Compound, Case, Theory, Remark, out-of-plane kinetic energy of the departing fragment at 176.8 fs [eV], out-of-plane kinetic energy of the departing fragment at 222.08 fs [eV], out-of-plane kinetic energy of the departing fragment at 273.07 fs [eV], out-of-plane kinetic energy of the departing fragment at 337.57 fs [eV], out-of-plane kinetic energy of the departing fragment at 406.41 fs [eV]
"aminated m-HfO2(001) (μ-NH2: 3.8 per nm², μ-OH: 3.8 per nm²)", "recoil ejection of Hf(NH2) from the surface, kick along the outward normal to the group Hf(NH2) as a whole with ligands that it shared with its neighbours, which has 5 Hf-O and 1 N-Hf bonds to the surface and whose Hf lies 2.15 Å below the highest atom, 1.06 nm² cell at 0 K, one trajectory after a recoil of 14.65 eV, the departing fragment being the kicked atoms with any ligands that hung on them, less any that have broken away", r2SCAN molecular dynamics, "may be off, as the trajectory didn't conserve energy well", 1.02, 1.21, 0.71, 0.47, 0.61